| formula | space group | case | theory | calculated band gap [eV] |
|---|---|---|---|---|
| BaFeRhP2 | I-4m2 | (100) surface, 3.8 Å film | HSE06 hybrid DFT | 0.00 |